Simulation summary

crystal & space group & functional & correction by diffusion Monte Carlo to the cohesive energy [eV per atom] \\
\hline
SrAsF₅ & No. 57 & diffusion Monte Carlo on cohesion (with LDA's fixed nodes, against r²SCAN) & -0.03 \\
sulphohalite (Na₆(SO₄)₂ClF) & - & diffusion Monte Carlo on cohesion (with LDA's fixed nodes, against r²SCAN) & -0.05 \\
As2S5 & Fdd2 & diffusion Monte Carlo on cohesion (with LDA's fixed nodes, against r²SCAN) & -0.06 \\
beta-TeI & No. 12 & diffusion Monte Carlo on cohesion (with LDA's fixed nodes, against r²SCAN+rVV10) & -0.23 \\
Na₂H₄Te₂O₇ & No. 2 & diffusion Monte Carlo on cohesion (with LDA's fixed nodes, against r²SCAN+rVV10) & -0.14 \\
orthorhombic Sb2Se3 & Pnma & diffusion Monte Carlo on cohesion (with LDA's fixed nodes, against r²SCAN+rVV10) & -0.20 \\
Na₂BaS₂ & No. 164 & diffusion Monte Carlo on cohesion (with LDA's fixed nodes, against r²SCAN+rVV10) & -0.13 \\
Ba(ClO₃)₂ & No. 43 & diffusion Monte Carlo on cohesion (with LDA's fixed nodes, against r²SCAN) & -0.28 \\
Sc₂OS₂ & No. 12 & diffusion Monte Carlo on cohesion (with LDA's fixed nodes, against r²SCAN) & -0.16 \\
MgSb2Te4 & R-3m & diffusion Monte Carlo on cohesion (with LDA's fixed nodes, against r²SCAN+rVV10) & -0.08 \\
MgF2 & Pa-3 & diffusion Monte Carlo on cohesion (with LDA's fixed nodes, against r²SCAN) & -0.04 \\
CsSe₄ & No. 14 & diffusion Monte Carlo on cohesion (with LDA's fixed nodes, against r²SCAN+rVV10) & -0.23 \\
24R-SiC & - & diffusion Monte Carlo on cohesion (with LDA's fixed nodes, against r²SCAN+rVV10) & -0.09 \\
alpha-Li₃N & - & diffusion Monte Carlo on cohesion (with LDA's fixed nodes, against r²SCAN) & 0.02 \\
RbSi₂O₄(OH) & No. 12 & diffusion Monte Carlo on cohesion (with LDA's fixed nodes, against r²SCAN) & -0.02 \\
SrSeO4 & I41/a & diffusion Monte Carlo on cohesion (with LDA's fixed nodes, against r²SCAN) & -0.04 \\
SrB₂O₄ & No. 60 & diffusion Monte Carlo on cohesion (with LDA's fixed nodes, against r²SCAN) & -0.05 \\
BaSbO₂I & No. 63 & diffusion Monte Carlo on cohesion (with LDA's fixed nodes, against r²SCAN) & -0.04 \\
Sc₂S₃ & No. 167 & diffusion Monte Carlo on cohesion (with LDA's fixed nodes, against r²SCAN) & -0.09 \\
BaBe(PO₄)F & No. 9 & diffusion Monte Carlo on cohesion (with LDA's fixed nodes, against r²SCAN) & -0.07 \\
AlSiCN & P3m1 & diffusion Monte Carlo on cohesion (with LDA's fixed nodes, against r²SCAN) & 0.04 \\
Sb₄Se₃S₃ & No. 26 & diffusion Monte Carlo on cohesion (with LDA's fixed nodes, against r²SCAN+rVV10) & -0.17 \\
CsSc(SeO₄)₂ & No. 147 & diffusion Monte Carlo on cohesion (with LDA's fixed nodes, against r²SCAN+rVV10) & -0.13 \\
RbAl(SO₄)₂ & No. 147 & diffusion Monte Carlo on cohesion (with LDA's fixed nodes, against r²SCAN) & -0.03 \\
CsAsF₆ & No. 148 & diffusion Monte Carlo on cohesion (with LDA's fixed nodes, against r²SCAN) & 0.06 \\
antifluorite K₂S & - & diffusion Monte Carlo on cohesion (with LDA's fixed nodes, against r²SCAN+rVV10) & -0.08 \\
niningerite (MgS) & - & diffusion Monte Carlo on cohesion (with LDA's fixed nodes, against r²SCAN+rVV10) & -0.22 \\
As₂Se₅ & No. 43 & diffusion Monte Carlo on cohesion (with LDA's fixed nodes, against r²SCAN) & -0.06 \\
chalcopyrite ZnSiP₂ & No. 122 & diffusion Monte Carlo on cohesion (with LDA's fixed nodes, against r²SCAN+rVV10) & -0.31 \\
Ba₃Sc₂O₆ & No. 139 & diffusion Monte Carlo on cohesion (with LDA's fixed nodes, against r²SCAN) & -0.08 \\
Cs₂KSbF₆ & No. 225 & diffusion Monte Carlo on cohesion (with LDA's fixed nodes, against r²SCAN) & -0.01 \\
alpha-CsSb & P212121 & diffusion Monte Carlo on cohesion (with LDA's fixed nodes, against r²SCAN) & 0.07 \\